Simulation summary

monoclinic PtTe2I (C2/m) | r2SCAN+rVV10 | width of hyperbolic range: 0.00 eV | mean interband ε2 from 800 to 2500 nm: 20
NpIBr6 (C2/m) | r2SCAN+rVV10 | calculated band gap: 1.0 eV
NaCu5O2(SeO3)2Cl3 (Pnma) | r2SCAN+U | nearest neighbours (Se–O): 1.68 Å | nearest neighbours (Cu–O): 1.87 Å | nearest neighbours (Cu–Cl): 2.22 Å | nearest neighbours (Na–O): 2.51 Å | nearest neighbours (Na–Cl): 2.70 Å
orthorhombic SrY2Te4 (Cmcm) | DFT (r2SCAN) | r2SCAN gap without the coupling: 0.77 eV
cubic Te3Se (Im-3m) | hybrid DFT (HSE06) | calculated band gap: 0.0 eV
monoclinic RbCuGaF6 (C2) | DFT (r2SCAN) | site moments (Cu): 0.78 μB
monoclinic CsAgScCl5 (C2/c) | r2SCAN+rVV10 | electron mass (at 3° from the normal to the ab plane): 0.86 m_e | electron mass (at 3° from a): 2.4 m_e | electron mass (along b): 2.8 m_e
NiAuZn2 (P4/mmm) | DFT (r2SCAN) | absorption of a small sphere in water (400 to 700 nm): 23 μm²/μm³ | absorption of a small sphere in water (700 to 1350 nm): 3.6 μm²/μm³